Simulation summary

* gas-phase reaction GeCl3(acac) → GeCl3 + acac, acac: acetylacetonato: a collision-limit estimate on ωB97M(2)//PBE0-D3(BJ) (remark: not checked against measurements) upper bound on log10(k∞/s⁻¹) at 200 °C -12.5, upper bound on log10(k∞/s⁻¹) at 300 °C -6.7, upper bound on log10(k∞/s⁻¹) at 400 °C -2.6